Calculated properties

crystal	case	functional	remark	result
4H-SiC	substitutional nitrogen impurity at the carbon site complexed with interstitial nitrogen, ground-state structure at each charge state q	DD-r2SCAN	not checked against measurements	lowest eigenvalue of the elastic dipole tensor in charge state 0 (positive for lattice expansion) 3.5 eV; P2 (q = 0), elastic dipole tensor eigenvalue with P1 ≤ P2 ≤ P3 (positive for expansion) 5.7 eV; highest principal component of the elastic dipole tensor, P_max (charge state 0, positive for expansion of the host) 30.6 eV
C on Si's site near the interface of nitrided SiO2 on the polar faces of 4H-SiC	0.9 Å into the amorphous SiO2 from interface 2, the C face, (000-1), of 4H-SiC against nitrided SiO2, at a site bonded to 1 C + 3 O	HISS	one site in one model; includes a wider rearrangement of the stack; its depth differs with its charge; the same calculation in HSE06 missed its lab check	effective correlation energy U for defect charge q = 0 4.62 eV; effective correlation energy U for defect charge q = -1 -1.47 eV